compound & space group & functional & remark & result \\
\hline
B2 Er1 Ir3 & P6/mmm & hybrid DFT (HSE06) & - & intrinsic σ/τ at 300 K 360 ×10¹⁸ per Ω m s; intrinsic σ/τ at 600 K 360 ×10¹⁸ per Ω m s; intrinsic σ/τ at 900 K 360 ×10¹⁸ per Ω m s \\
Ba5 In4 S7 Te4 & Imm2 & HSE06+SOC & - & intrinsic σ/τ at 900 K 1.8e-05 ×10¹⁸ per Ω m s \\
Ba5 Sr1 Te6 & C2/m & HSE06+SOC & - & intrinsic electrical conductivity in the most conductive direction divided by the relaxation time at 900 K 3.2e-05 ×10¹⁸ per Ω m s; second-largest principal value of intrinsic σ/τ at 900 K 3.2e-05 ×10¹⁸ per Ω m s; undoped σ/τ along the least conducting axis at 900 K 3.1e-05 ×10¹⁸ per Ω m s \\
Cu3 O19 Ta7 & P6_3/m & r²SCAN+SOC & The undoped crystal's own electrons and holes change the coefficient by 10 μV/K or more up to 10¹⁸ per cm³ at 900 K, and the second set's often at heavier doping and lower temperature too. Those values hang on the gap, and on giving electrons and holes the same relaxation time. r2SCAN usually makes a gap too narrow. In the DFT code and without spin-orbit coupling, HSE06 gives these bands a gap of 2.45 eV & intrinsic σ/τ at 600 K 2.6e-05 ×10¹⁸ per Ω m s \\